formula	theory	remark	segregation energy relative to the most stable site in bulk Mo (negative = favourable) [eV]
H diffusion along the Σ9 (114)[1-10] symmetric tilt grain boundary in bcc Mo	r2SCAN	this method missed its lab check	-0.89